Compound	System	Method	Result
gaseous SeClI	-	PBE0-D3(BJ)	Se-Cl distance (centre to ligand) 2.155 Å; Se-I distance (centre to ligand) 2.492 Å; intrinsic atomic orbital charge on the central Se 0.19 e; Bader charge on the central Se 0.33 e
gaseous SeCl(NHMe)	-	PBE0-D3(BJ)	Se-Cl distance (centre to ligand) 2.215 Å; Se-N distance (centre to ligand) 1.776 Å; intrinsic atomic orbital charge on the central Se 0.42 e; Bader charge on the central Se 0.71 e
gaseous SeCl(OEt)⁺	doublet, cation of: chloro(ethoxo)selenium	ωB97X-D3(BJ)	Se-Cl distance 2.079 Å; Se-O distance 1.686 Å; Cl-Se-O angle 106 degrees